Calculated properties

With HSE06 on r²SCAN geometries, we obtain for an O atom (bonded to 2 Ga and 1 Zn at 1.85 to 1.91 Å) in amorphous InGaZnO4 with a low mass density of 4.75 g cm⁻³ (pristine, quenched model 6) (remark: such values missed their lab check; a learned potential made the glass) a ¹⁷O C_Q of 6.14 MHz.